We ran DFT-PBEsol on Zr at the Hf position (Zr(Hf)) in HfTi₂N₃ (I4/mmm) (1 in every 5 substituted) and found that its electronic density of states near the Fermi level (within about 0.4 eV) is 0.383 states/eV per atom.
We ran HSE06@PBE on the (110) surface of Na2Te (Fm-3m) (12.9 Å film) and found that its IP is 5.15 eV.
When GeSi₄C(010) surface (Imm2) (3.7-Å-thick slab) is calculated with DFT-PBEsol, the average nearest-neighbour interatomic distance is 2.207 Å, the slab thickness between the outermost nuclei is 2.737 Å and the shortest interatomic distance d_min is 1.934 Å.
We ran DFT-PBE on a neutral C-on-N antisite defect (C(N)) in ZrTaCN (P3m1) (36-atom host supercell, chemical potentials taken from the elemental phases) and found that its formation energy E_f is 1.51 eV.
We ran DFT-PBE on a neutral Se vacancy (V(Se)) (site 3 of 3) in a sheet of SnPt₂S₃Se₃ (27 atoms/cell) (remark: doubtful) and found that its IP is 5.32 eV.
We ran HSE06@PBE on RbInBr₄ (P2₁/c) and found that its calculated electronic band gap is 2.96 eV.
When A15 Nb₃In is calculated with DFT-PBE, the electronic density of states near the Fermi level (within about 0.4 eV) is 1.299 states/eV per atom.
When a (001) film of PaC₂ (protactinium dicarbide) (slab thickness of about 9 Å) is calculated with DFT-PBEsol, the a-axis length is 3.573 Å, the average nearest-neighbour interatomic distance is 1.676 Å and the out-of-plane distance between the outermost atoms is 7.369 Å.
We ran BLYP on a neutral In vacancy (V(In)) (site 1 of 2) in indium monoantimonide-IV (Cmcm) (supercell of 24 atoms, under indium-rich conditions) (remark: doubtful: it includes the strain energy of another functional's geometry) and found that its formation energy E_f is -0.04 eV.
When MgCd₂Zn₃O₆ (C2) is calculated with DFT-PBE, the ΔEf is -1.45 eV/atom.
We ran DFT-r2SCAN on Al₃In₃P₅As (P1) (remark: doubtful: it includes the strain energy of another functional's geometry) and found that its ΔEf is -0.53 eV/atom.
We ran DFT (LDA) on TiMoSi₄(110) surface (F222) (6.0-Å-thick slab) and found that its γ_surf is 2.72 J m-2.
We ran DFT-PBE on ZnCd₃Se₂STe (Pm) and found that its ΔEf is -0.58 eV/atom.
We ran RPBE on a neutral O interstitial defect (Oᵢ) in Zr₃CN (R-3) (30 atoms/cell) and found that its electronic density of states near the Fermi level (within about 0.4 eV) is 0.482 states/eV per atom.
We ran DFT-HSE06 on a sheet of CdBr₂ (cadmium dibromide) and found that its IP is 8.15 eV.
When LaNiZnSi (Cmmm) is calculated with DFT-PBE, the volume per atom is 19.1 Å³ per atom.